{"compound": "gaseous Me2S2", "system": "name: dimethyl disulfide", "method": "binary-encounter-Bethe (BEB) theory on G0W0 levels//ωB97X-D3(BJ)", "remark": "this method missed its lab check", "peak total electron-impact ionization cross section [Å²]": 14.4}